Calculated properties

CaSb₂F₁₂ [No. 5] was studied in HSE, where its calculated monolayer band gap equals 7.48 eV.
Within r²SCAN, a random alloy of Fe0.75Mn0.25Si [P213] is found to have an energy of mixing of -4.6 meV atom⁻¹, a regular-solution coefficient of the mixing energy of -0.049 eV per shared site, a total spin moment per atom of 0.65 μ_B/atom, a ρ of 6.24 g/cm^3 and a relative excess volume V^E/V_Vegard of -0.4 %.